Computed values

Compound & Space group & Case & Method & Remark & Result & observed \\
\hline
RbScAl$_4$CTeSe$_5$ & Cm & - & r2SCAN & - & shear modulus 33 GPa; Young's modulus 85 GPa & - \\
Mg2PtIn & P63/mmc & (11-20) surface & r2SCAN & - & work function 4.31 eV & - \\
Y$_4$PtS$_2$(0 1 0) & Cmcm & - & r2SCAN & - & surface energy 1.00 J/m2 & - \\
InGaSeS$_2$ & P$\bar{3}$m1 & - & G₀W₀@r2SCAN & - & calculated band gap by G0W0 2.23 eV & - \\
CaRe9Ru50 & P-62m & - & r2SCAN & - & shear modulus 195 GPa; Young's modulus 489 GPa & - \\
Sc$_4$SbO$_4$(AsO$_4$)$_3$(1 0 0) & P$\bar{4}$m2 & - & r2SCAN & - & surface energy 0.67 J/m2 & - \\
PrSi$_2$ & I4$_1$/amd & - & r2SCAN & - & shear modulus 33 GPa; Young's modulus 89 GPa & - \\
NaSrAlH$_2$F$_4$ & P3 & - & r2SCAN+rVV10 & - & hole self-trapping energy 1.03 eV; depth of the self-trapped hole's level 3.20 eV & - \\
Ga2BAs3 & P42/mnm & (101) surface & r2SCAN & - & surface energy 0.59 J/m2 & - \\
LuMgCu$_4$ & F$\bar{4}$3m & - & r2SCAN & - & mean energy of a set of vacancies 1.38 eV & - \\
Gd$_8$Lu$_4$Al$_{17}$Si$_3$O$_{45}$N$_3$ & P1 & - & r2SCAN+U, at the ground state's structure & - & estimated depth of Ce³⁺'s 5d level below the conduction band 0.53 eV & - \\
BaSe$_2$ & C2/c & - & HSE06 & - & calculated least direct gap 1.72 eV & - \\
MnCoPtAl & P4/nmm & - & r2SCAN & - & calculated band gap 0.00 eV & - \\
(NH$_4$)$_6$Tl$_3$Mg$_8$OsF$_{27}$(10$\bar{1}$1) & R$\bar{3}$ & - & r2SCAN & may be polar & surface energy 0.73 J/m2 & - \\
HgZnSi$_2$As$_4$ & I$\bar{4}$ & - & r2SCAN+rVV10 & - & shear modulus 41 GPa; Young's modulus 105 GPa & - \\
C2H6ON2 & P21/c & (012) surface & r2SCAN+rVV10 & - & surface energy 0.16 J/m2 & - \\
TaTe$_2$ & P$\bar{6}$2c & - & r2SCAN+rVV10 & - & density 8.40 g/cm³; energy above competing phases 42 meV/atom; cohesive energy 4.84 eV/atom; states at Fermi level 0.46 per eV per atom & TaTe2 (phase not stated): density = 9.4 g/cm³ (monoclinic) \\
ScTiO & P4/nmm & - & r2SCAN & - & shear modulus 76 GPa; Young's modulus 194 GPa & - \\
Ga2GeO5 & Pnnm & - & HSE06 with spin-orbit coupling where it matters, over all directions & - & mean electron effective mass 0.33 m_e & - \\
RbCuHfSeS$_2$ & Cmcm & - & r2SCAN & - & bulk modulus 41 GPa & - \\
Al$_2$WN$_4$ & R$\bar{3}$ & - & r2SCAN+rVV10 & - & calculated band gap 3.06 eV & - \\
La16Ir15SbO48 & P-1 & - & r2SCANh & - & formation energy -2.27 eV/atom & - \\
BaThSb$_2$ & R$\bar{3}$m & - & r2SCAN+rVV10 & - & calculated least direct gap 0.65 eV & - \\
LaNi2Pt3 & P6/mmm & - & r2SCAN, from the Fermi surface & - & mean plasma frequency 3.74 eV & - \\